First-principles data

A surface Hf atom (bonded to 4 F and O, and to 2 N of the adsorbate; 0.1 Å below the adsorbate-free surface's top heavy atom) beside intact adsorbed SiMe2(NMe2)2 on fluorinated (-111) surface of monoclinic HfO2 with 18.3 F atoms per nm² (areal coverage of 0.76 per square nanometer) was studied in r²SCAN on r²SCAN+rVV10 geometries (remark: the surface is metastable, as it has a lower form; a bond of the surface opens), where its Bader charge of Hf (ground state) equals 2.71 e and its Bader charge of Hf (with the core hole, counting its charge) equals 2.84 e.